Task: estimate the DFT-r2SCAN result for AgCu4 in C2/m.
Answer: lattice parameter a 8.273 Å, unit cell dimension b 3.676 Å, cell length c 5.852 Å, density ρ 9.506 g/cc, mean nearest-neighbor separation 2.542 Å and interaxial angle β in the conventional cell 134.7 degrees

Task: estimate the optPBE-vdW result for a Si_Ge center in Cu1 Ge1 Ir1 S4 in Imma, orthorhombic (1/4 substitution).
Answer: substitutional energy -0.7 eV

Task: estimate the DFT-HSE06 result for Sr4AlGa5 in Amm2.
Answer: mean atomic volume 29 Å³ per atom

Q: What does TM give for the (10-10) surface of NaYTl2Cl6 in R-3 (8.7 Å film)?
A: The ionisation energy is 6.4 eV.

Q: What does r²SCAN+SOC give for VTa2NbC4 in R3m?
A: The density of electronic states g(E) within roughly 0.4 eV on either side of the Fermi level is 0.388 states/eV per atom.

Task: estimate the SevenNet-0+D3(BJ) (machine-learned potential) result for Ba3MgGe2 in Ibam.
Answer: enthalpy of formation -0.5 eV/atom

Task: estimate the DFT-PBEsol result for Pd5 V4 in I4/mmm, tetragonal.
Answer: density of electronic states g(E) within roughly 0.2 eV on either side of the Fermi level 1.151 states/eV per atom, G_VRH 50.39 GPa, VRH-averaged elastic modulus E 140.2 GPa, C11 268.1 GPa, C12 180.9 GPa and C13 198.5 GPa

Q: What does DFT-PBEsol give for the (1 1 0) Hf2 Mg1 Zr1 surface in P4mm, tetragonal (8.8-Å-thick slab)?
A: The surface energy γ is 1.7 J/m^2.